Computed values

- RhCuO3 (C2/m): PBEsol+DMFT computed band gap 0.0 eV
- C20H8S2 (P21/c): SCAN+rVV10 computed band gap 2.0 eV
- Ba2GeO4 (I4/mmm): DFT (LDA) computed band gap 2.4 eV
- HfScIr2 (P42/mmc): WC computed band gap 0.0 eV
- W2VS5Te (P3m1): HSE06+D3(BJ) computed band gap 0.0 eV
- NbS (P-6m2), -0.75% uniaxial strain along [1-100]: HISS computed band gap 0.0 eV
- NiPt2Cu3 (Pmmm): HSE12s computed band gap 0.0 eV
- Pb2LaTaO6 (R-3): vdW-DF-C09 computed band gap 2.7 eV
- SrMn2N3 (Cmcm), -0.75% biaxial strain in the (010) plane: PBEsol+DMFT computed band gap 0.0 eV
- Cu4AlGa3O8 (P1): GW (G0W0 from HSE06) computed band gap 1.9 eV
- La5Cd2Sn (I4/mcm): AM05 computed band gap 0.0 eV
- Mo3AsP2 (R32), R32 ordering, 42% unlike pairs: mTASK computed band gap 0.0 eV